| formula | space group | functional | remark | formation energy [eV/atom] | observed |
|---|---|---|---|---|---|
| InAlO3 | Pm-3m | GGA-PBE | doubtful: it includes the strain energy of another functional's geometry | -1.87 | - |
| InBN2 | P-6m2 | MACE-MPA-0 (machine-learned potential) | doubtful: it includes the strain energy of another functional's geometry | 1.04 | - |
| Na2Cd3Se4 | P-43m | optB88-vdW | - | -0.74 | - |
| palladium cobalt boride (PdCoB2) | Pmn2_1, #31 | GGA-PBE | - | -0.18 | - |
| Ti-Nb-Al compound TiNbAl6 | Cmmm, #65 | AM05 | doubtful: it includes the strain energy of another functional's geometry | -0.42 | - |
| sodium chromium tin oxide (NaCrSnO4) | Imma, #74 | PBE+U | - | -2.19 | - |
| A-type yttrium oxide | P-3m1, #164 | SevenNet-0 (machine-learned potential) | - | -3.52 | Y2O3 (Ia-3): formation enthalpy = -1906.7 kJ/mol |
| copper gallium nitride (Cu3GaN) | Pm-3m, #221 | AM05 | - | 0.23 | - |
| scandium gallium aluminum nitride (Sc2GaAlN4) | Cm, #8 | GGA-PBE | - | -1.18 | - |
| GaB4N3Sb2 | R3m | GGA-PBE | doubtful: it includes the strain energy of another functional's geometry | 0.47 | - |
| LiCd5O3F5 | R3m, #160 | GGA-PBEsol | - | -1.71 | - |
| CuInSn2P4 | I-4 | SCAN | doubtful: it includes the strain energy of another functional's geometry | -0.14 | - |
| manganese iron phosphide (MnFeP2) | Pmn2_1, #31 | GGA-PBEsol | - | -0.75 | - |
| In2BPAs2 | I-4m2, #119 | PET-OMat-S+D3(BJ) (machine-learned potential) | - | 0.12 | - |
| ScInSe2Te | R3m, #160 | PBE+D3(BJ) | - | -0.94 | - |
| Cu-Al-Bi compound Cu6AlBi | Pmm2, #25 | PET-OMat-S (machine-learned potential) | - | 0.03 | - |